DFT results

orthorhombic Al1 Ga1 Sb5 Tl3 (Imm2) / BLYP / density of states within about 0.2 eV of the Fermi level 0.062 states/eV per atom
NaAgTlAlS4 (I-4) / PET-OMat-S (machine-learned potential) / elastic constant C44 17.77 GPa / Poisson's ratio (Hill average) 0.377 / longitudinal speed of sound in a polycrystal 3.790 km/s / transverse speed of sound in a polycrystal 1.683 km/s / elastic Debye temperature 193.3 K